Crystal & Space group & Case & experiment & Functional & Remark & Result \\
\hline
WNbTa$_2$Se$_8$ & P2/m & - & - & PET-MAD-S 1.6 (machine-learned potential) & without LO-TO splitting & maximum zone-center phonon frequency (no LO-TO splitting) 271 1/cm \\
NiCo$_2$RuSi$_8$ & R3m & +1.5% biaxial strain in the (0001) plane & - & DFT-PBE & - & cell parameter a 3.865 Å; lattice parameter c 38.20 Å; volumetric mass density 5.062 g/cc; mean nearest-neighbour distance 2.328 Å; minimum first-shell coordination distance d$_{min}$ of Ru 2.415 Å; largest Ru–ligand distance in the first coordination shell 2.540 Å \\
SnCs$_4$TeS$_3$ & Cc & - & - & DFT (LDA) & doubtful & direction-averaged hole mass m$_h$ (harmonic mean) 2.037 mₑ \\
Zr$_3$CaBa$_2$O$_9$ & Cmmm & - & - & DFT-r2SCAN & - & calculated minimum direct band gap 4.053 eV \\
Nb$_2$TaC$_3$ & Immm & - & - & rev-vdW-DF2 & - & average volume per atom 11.2 Å^3/atom \\
WNbS$_2$Te$_2$ & P$\bar{6}$m2 & -3.6% biaxial strain in the (0001) plane, other dimensions held & - & rev-vdW-DF2 & - & DOS near E$_F$ (about ±0.2 eV) 0.575 states/eV per atom; energy difference ΔE with respect to the unstrained lattice 34.43 meV atom⁻¹; average in-plane stress (tensile positive) -7.716 GPa \\
ordered AlP$_{0.5}$Sb$_{0.5}$ & R3m & - & - & DFT-r2SCAN & - & calculated band-gap energy 0.78 eV \\
hcp Ti & - & - & C44 = 46.7 GPa (hcp) & PET-OMAD-S (machine-learned potential) & - & C$_{44}$ 41.94 GPa \\